[r2SCAN] amorphous InGaZnO4 of low density (5.24 g/cm³), O atom (bonded to 2 In and 1 Ga; 3.17 Å from the defect) at interstitial H (charge -1; as a hydroxyl; nearest metals Zn at 2.5 Å, In at 2.5 Å, In at 2.6 Å, Zn at 2.6 Å and In at 3.6 Å) (remark: not checked against measurements; a learned potential made the glass; metals trap two of the electrons, and in HSE06 such forms are almost never as stable as charge +1; includes a lasting rearrangement of the glass; without the cell's charged background, about 0.2 eV higher per unit of positive charge; with the core hole its sign may differ): initial-state O 1s binding energy relative to the average for oxygen in the defect-free film = -0.19 eV, initial-state ΔBE(O 1s) vs. the same atom without the defect = -0.43 eV